{"formula": "α-cristobalite SiO2(101) surface with 4.9 single silanol groups per nm²", "case": "band of the rock of CH2 bonded to C and N (mixed with the rock of CH3 bonded to C; the 3rd highest in wavenumber of 3 such; 3 modes per cell) at the reacting site after the step O-H* + Hf(NEt2)4 → O-Hf(NEt2)3* + HNEt2, computational cell 1.6 nm² in area", "xc": "rev-vdW-DF2", "remark": "not checked against measurements; the product may have lower forms", "infrared band strength per cell for out-of-plane polarisation [km/mol]": 4.7}
{"formula": "pristine Si(001)(2×1)", "case": "band of the symmetric Ge-H stretch of GeH2 bonded to two Ge (one mode per cell) at the reacting site after the step Ge2H6(g) → Ge2H5* + H* (at the two atoms of one dimer (bare Si and bare Ge)), computational cell 2.4 nm² in area", "xc": "r²SCAN+rVV10", "remark": "not checked against measurements; the product may have lower forms", "infrared band strength per cell for out-of-plane polarisation [km/mol]": 20}
{"formula": "(001) facet of monoclinic HfO2 hydroxylated to 7.6 bridging OH sites per nm²", "case": "band of the Hf-O stretch of OH bonded to three Hf (mixed with the symmetric Hf-O stretch of OH bonded to two Hf; the higher in wavenumber of 2 such; one mode per cell) at the reacting site before the step O-H* + O-HfCl3* → (O)2HfCl2* + HCl (earlier: HfCl4 binds at O-H and loses Cl as HCl; one surface proton had also moved), computational cell 1.1 nm² in area", "xc": "rev-vdW-DF2", "remark": "not checked against measurements; less sure, as it couples to atoms that were held", "infrared band strength per cell for out-of-plane polarisation [km/mol]": 0.0}
{"formula": "β-Si3N4(0001) surface terminated with 6.0 NH2 and 6.0 NH per nm²", "case": "band of the antisymmetric Si-C stretch of CH3 bonded to Si (mixed with the rock of CH3 bonded to Si; the lower in wavenumber of 2 such; one mode per cell) at the reacting site after the step N-H* + SiMe2(NMe2)2 → N-SiMe2(NMe2)* + HNMe2, computational cell 1.5 nm² in area", "xc": "DFT-PBEsol", "remark": "not checked against measurements; the product may have lower forms", "infrared band strength per cell for out-of-plane polarisation [km/mol]": 0.0}
{"formula": "(2×1)-O on Mo(110), 0.5 ML, threefold hollow adsorption", "case": "band of the up-and-down vibration of H bonded to three Mo (mixed with the in-plane vibration of H bonded to three Mo; 2 modes per cell) at the reacting site after the step H2 → H* + H* (H2 dissociates at a bond to H), computational cell 1.1 nm² in area", "xc": "rev-vdW-DF2", "remark": "not checked against measurements; the product may have lower forms", "infrared band strength per cell for out-of-plane polarisation [km/mol]": 1.9}
{"formula": "a-InGaZnO4 surface at a coverage of 6.9 OH/nm²", "case": "band of the rock of SiH2 bonded to two O (mixed with the skeletal bend at SiH2 bonded to two O; one mode per cell) at the reacting site after the step O-H* + O-SiH2(NEt2)* → (O)2SiH2* + HNEt2 (earlier: SiH2(NEt2)2 binds at O-H and loses NEt2 as HNEt2), computational cell 1.2 nm² in area", "xc": "r²SCAN+rVV10", "remark": "not checked against measurements; one small patch, and a learned potential made the glass; the product may have lower forms", "infrared band strength per cell for out-of-plane polarisation [km/mol]": 28}